Computed values

HfTaGe [I4/mmm] by GAM -> density of states within about 0.4 eV of the Fermi energy 0.447 states/eV per atom
Sr4ZnAu [P4/mmm] by r²SCAN -> density of states within about 0.4 eV of the Fermi energy 1.129 states/eV per atom
FeRu3Si4 [Im-3m] by DFT-LDA (remark: doubtful: the average over energy may be far from the value at the Fermi level itself, and can even change the other way) -> density of states within about 0.4 eV of the Fermi energy 0.234 states/eV per atom
Hf3Ta2NbC6 [P-3m1] by GGA-PBEsol -> density of states within about 0.4 eV of the Fermi energy 0.275 states/eV per atom, polycrystalline shear modulus in the Voigt-Reuss-Hill approximation 215.2 GPa, Hill Young's modulus EH 518.8 GPa, elastic constant C11 570.9 GPa, elastic constant C12 139.4 GPa, elastic constant C13 170.3 GPa
Ba3Ti2S7 [I4/mmm], in the Ba3Hf2S7 lattice by optB88-vdW -> density of states within about 0.4 eV of the Fermi energy 0.260 states/eV per atom
YLuZrP3 [Cmcm] by MS-B86bl -> density of states within about 0.4 eV of the Fermi energy 0.259 states/eV per atom
Ti3MoSi2 [Fmm2] by r²SCAN -> density of states within about 0.4 eV of the Fermi energy 0.694 states/eV per atom, frequency of the highest optical mode at Γ in the computed cell 460.0 cm-1, formation energy referenced to the I4/mcm phases of Ti2Si and Mo2Si -49.73 meV per atom
La3SbBi2 [Immm] by HSE -> density of states within about 0.4 eV of the Fermi energy 0.102 states/eV per atom
Ga5AlPSb5 [P3m1], on the lattice of Ga5AlPAs5 by rev-vdW-DF2 -> density of states within about 0.4 eV of the Fermi energy 0.069 states/eV per atom
YZrN2 [C2/m] by vdW-DF3-opt1 -> density of states within about 0.4 eV of the Fermi energy 0.247 states/eV per atom
Mg2ZrIn [C2/m] by HSE12s -> density of states within about 0.4 eV of the Fermi energy 0.394 states/eV per atom
ScIr3B2 [P6/mmm] by HSE03 -> density of states within about 0.4 eV of the Fermi energy 0.196 states/eV per atom
Rh2Ni2MgIn3 [Fmmm] by WC -> density of states within about 0.4 eV of the Fermi energy 0.540 states/eV per atom
CuAu3In8 [Pm-3m] by r²SCAN -> density of states within about 0.4 eV of the Fermi energy 0.302 states/eV per atom, frequency of the highest optical mode at Γ in the computed cell 161.1 cm-1
Lu3RhNi2 [P4/mmm] by HSE (remark: doubtful: a missing or small moment may come from starting with too little spin, or none) -> density of states within about 0.4 eV of the Fermi energy 0.460 states/eV per atom
La2W4SiGe3C2 [I4mm], uniaxial [110] strain of +1.6% by rMS-RPBEl -> density of states within about 0.4 eV of the Fermi energy 0.447 states/eV per atom
HgSbAs [R3m] by HSE -> density of states within about 0.4 eV of the Fermi energy 0.274 states/eV per atom
Ba3SrNi4Si4 [I4mm] by GGA-PBEsol -> density of states within about 0.4 eV of the Fermi energy 0.729 states/eV per atom, polycrystalline shear modulus in the Voigt-Reuss-Hill approximation 15.84 GPa, Hill Young's modulus EH 39.14 GPa, frequency of the highest optical mode at Γ in the computed cell 359.7 cm-1, formation energy referenced to the P4/nmm phases of BaNiSi and SrNiSi 0.502 meV per atom, Poisson's ratio (Hill) 0.235
InBi [F-43m] by HSE -> density of states within about 0.4 eV of the Fermi energy 0.067 states/eV per atom
TaW2N3 [R32] by DFT-LDA -> density of states within about 0.4 eV of the Fermi energy 0.430 states/eV per atom, formation energy referenced to the P-6m2 phases of WN and TaN -5.944 meV per atom
PbTiAlSnO6 [Pm] by BLYP -> density of states within about 0.4 eV of the Fermi energy 0.230 states/eV per atom
CuSe [C2/m] by r2SCAN+rVV10 -> density of states within about 0.4 eV of the Fermi energy 0.389 states/eV per atom, frequency of the highest optical mode at Γ in the computed cell 250.4 cm-1
MnFeAl [Fmm2] by r²SCAN (remark: doubtful: it relaxed to a cell whose proportions differ from the given one's by over 8%) -> density of states within about 0.4 eV of the Fermi energy 0.682 states/eV per atom, spin polarization near the Fermi level -13.60 %, largest atomic spin magnetic moment 2.789 μ_B, formation energy referenced to the I4/mmm phases of Mn2Al and Fe2Al -6.237 meV per atom
Ga3N2As [P3m1], +2% biaxial strain in the (10-10) plane, other dimensions held by mBEEF -> density of states within about 0.4 eV of the Fermi energy 0.088 states/eV per atom